Compound & Symmetry & Case & Functional & Remark & Theoretical lowest direct band-gap energy E_dir [eV] \\
\hline
ordered In0.2Ga0.6Al0.2As(010) surface & Cm & d_slab = 4.1 Å & HSE06@PBE & - & 2.283 \\
wurtzite SiGe & P63mc & (10-10) surface, 6.8 Å film, hydrogen-capped & HSE06@PBE & doubtful: the k-mesh, or the interpolation on it, may be too coarse & 1.735 \\
Na2Be2O3(001) surface & P2_1/c & d_slab = 7.4 Å & DFT-r2SCAN & - & 3.701 \\
GeSi2N4(010) surface & P2_1/m & d_slab = 4.4 Å & HSE06@PBE & - & 2.024 \\